NaCl (R3m), +1.5% biaxial strain in the (11-20) plane / HSE06 / calculated lowest direct band-gap energy E<sub>dir</sub>: 6.232 eV [measured: unstrained NaCl (NaCl type, Fm-3m): band gap = 8.5 eV]
stannite CZGS (I$\bar{4}$2m), uniaxial ε_[001] = +3%, ε$_{⊥}$ = 0 / HSE06 / calculated lowest direct band-gap energy E<sub>dir</sub>: 1.698 eV / median optical transition energy E<sub>med</sub>: 6.802 eV / elastic strain energy: 3.917 meV/atom / uniaxial stress σ (positive in tension): 2.972 GPa [measured: unstrained Cu2ZnGeS4 (stannite, I-42m): band gap = 2.25 eV (300 K, direct)]
SrO2 (Pnma) / HSE06 / calculated lowest direct band-gap energy E<sub>dir</sub>: 4.750 eV
LaYTa<sub>2</sub>O<sub>8</sub> (No. 3) / HSEsol / calculated lowest direct band-gap energy E<sub>dir</sub>: 5.709 eV / median optical transition energy E<sub>med</sub>: 10.29 eV